When a (001) film of Ba2CoN2 (about 13 Å thick (on the ordered crystal's own axes), with O for the outermost N) is calculated with DFT (PBEsol), the electronic density of states near the Fermi level (within about 0.2 eV) is 0.202 states/eV per atom, the DOS spin polarization near E_F is -71.20 % and the maximum local spin moment is 1.451 Bohr magnetons.